Computed values

* CaF2-type nickel disilicide: r2SCAN magnetization M 0.00 μB per atom
* ordered Ba₀.₅Sr₀.₅Pb₃ (#160): r2SCAN magnetization M 0.00 μB per atom
* YZr5N6 (C2/m): r2SCAN magnetization M 0.00 μB per atom
* BaCdS₂ (#62): r²SCAN+rVV10 magnetization M 0.00 μB per atom
* RhIr₃ (#139): r2SCAN magnetization M 0.00 μB per atom
* V₄C₃ (#65): r2SCAN magnetization M 0.00 μB per atom
* indium(II) oxide (InO) (#139): r2SCAN magnetization M 0.00 μB per atom
* CaZrSb (#129): r2SCAN magnetization M 0.00 μB per atom
* TiNb₂C₂ (#166): r2SCAN magnetization M 0.00 μB per atom
* Co₃Ni (#221): r2SCAN magnetization M 1.57 μB per atom
* Ti3ZnB4 (P-6m2): r2SCAN magnetization M 0.00 μB per atom
* InGeSe (#166): r²SCAN+rVV10 magnetization M 0.00 μB per atom
* HfTiN2 (R-3m): r2SCAN magnetization M 0.00 μB per atom
* La₃AlGe (#26): r2SCAN magnetization M 0.00 μB per atom
* tricobalt carbide (Co₃C) (#62): r2SCAN magnetization M 0.98 μB per atom
* CaCu₂O₂ (#141): r2SCAN magnetization M 0.00 μB per atom
* Pr₃NiTe (#11): r2SCAN (remark: 4f moments left out) magnetization M 0.00 μB per atom
* Sc₃InO (#221): r2SCAN magnetization M 0.00 μB per atom
* Mn₂Co₃Si (#65): r2SCAN magnetization M 1.52 μB per atom
* Cd₄Te₂SeS (#121): r2SCAN magnetization M 0.00 μB per atom
* Y₂Si (#139): r2SCAN (remark: the magnetic order is undecided) magnetization M 0.15 μB per atom
* Heusler Cu₂HfAl: r2SCAN magnetization M 0.00 μB per atom
* Zn₃BeSe₄ (#215): r2SCAN magnetization M 0.00 μB per atom
* Ti₆InSb (#200): PBEsol magnetization M 0.00 μB per atom
* Ti₂GaC MAX phase: r2SCAN magnetization M 0.00 μB per atom
* titanium(II) telluride (TiTe) (#194): r2SCAN (remark: the magnetic order is undecided) magnetization M 0.00 μB per atom
* Sc₈ZrN₆ (#148): r2SCAN magnetization M 0.00 μB per atom
* BaPdO3 (Pm-3m): r2SCAN magnetization M 0.11 μB per atom
* BaCaGeS₄ (#11): r²SCAN+rVV10 magnetization M 0.00 μB per atom
* ordered Mg₀.₅Zn₀.₅S (#115): r2SCAN magnetization M 0.00 μB per atom
* Mn₂FeAl₃ (#123): r2SCAN magnetization M 0.50 μB per atom
* SrMgAg2 (Pnma): r2SCAN magnetization M 0.00 μB per atom